First-principles data

## Pt2Mo-type VNi2, (001) surface, 11.3 Å slab
revPBE results
mean density of states in a window of roughly ±0.2 eV centred on E_F: 1.215 states/eV per atom